Q: What does r2SCAN give for tetragonal BaAgZnGe2 in #119?
A: The nearest neighbours (Ge–Ge) is 2.57 Å, the nearest neighbours (Ag–Ge) is 2.68 Å, the nearest neighbours (Zn–Ge) is 2.68 Å and the nearest neighbours (Ba–Ge) is 3.46 Å.

Q: What does r2SCAN give for CrMo2S4 in C2/c?
A: The bulk over shear modulus is 1.65, the longitudinal sound speed is 5.68 km/s, the transverse sound speed is 3.29 km/s, the mean sound speed is 3.65 km/s, the Debye temperature is 426 K and the minimum lattice thermal conductivity is 1.0 W/(m K).

Q: What does r2SCAN give for orthorhombic Ta6Fe5Ru in #65?
A: The net magnetic moment is 0.48 μB/atom.

Task: estimate the r2SCAN result for monoclinic BaAg3As2 in #12.
Answer: reflectance (450 nm) 44 %, reflectance (550 nm) 43 %, reflectance (633 nm) 40 % and reflectance (650 nm) 39 %